Simulation summary

Task: estimate the r2SCAN result for Cr2MnIrN [Pmm2].
Answer: bulk modulus K 172 GPa

Task: estimate the r2SCAN+U result for FeZr3F15 [R-3c].
Answer: bulk modulus K 104 GPa

Task: estimate the r2SCAN result for Ti2Rh2In3 [R-3m].
Answer: bulk modulus K 121 GPa

Task: estimate the r2SCAN result for Pb2(SO4)F2 (lead fluoride sulfate) [C2/c].
Answer: bulk modulus K 72 GPa

Task: estimate the r2SCAN result for La3Mg2Ni4 [C2/m].
Answer: bulk modulus K 56 GPa

Task: estimate the r2SCAN result for Ca2Ir2GaGe3 [Cm].
Answer: bulk modulus K 75 GPa

Task: estimate the r2SCAN result for LiSr2(CN2)I3 [Fd-3m].
Answer: bulk modulus K 37 GPa

Task: estimate the r2SCAN result for SrNiHfS3 [P21/m].
Answer: bulk modulus K 77 GPa

Q: What does r2SCAN+rVV10 give for P4S6 (tetraphosphorus hexasulfide) [P21/m]?
A: The bulk modulus K is 12 GPa.

Task: estimate the r2SCAN result for Cu2NiSiS4 [Fmm2].
Answer: bulk modulus K 88 GPa

Task: estimate the r2SCAN result for Y2Ir2In3 [C2/m].
Answer: bulk modulus K 106 GPa

Q: What does r2SCAN give for BaSr4U3O14 [Cmce]?
A: The bulk modulus K is 102 GPa.